First-principles data

Compound, System, Method, Principal ¹⁷O hyperfine value (smallest in size) [MHz], Principal ¹⁷O hyperfine value (middle in size) [MHz], Principal ¹⁷O hyperfine value (largest in size) [MHz], Core-polarization part of the isotropic ¹⁷O hyperfine coupling [MHz]
corundum (Al2O3), "Ag dopant on an Al site (AgAl), charge +1, spin 1/2, about C1 symmetry, nucleus: O with 3 Al at 1.86 to 1.99 Å and 1 Ag at 1.96 Å, 1.96 Å from the atom with the most spin", HSE06, -4.94, -5.03, -19.4, 3.37
monoclinic HfO2, "complex of an interstitial H atom and a Sc dopant on a Hf site (H_{i}–Sc_{Hf}), charge +1, spin 1/2, about C1 symmetry, nucleus: O with 2 Hf at 2.15 to 2.19 Å and 1 Sc at 2.27 Å, with the most spin", HSE06, 74.2, 74.7, -285, 102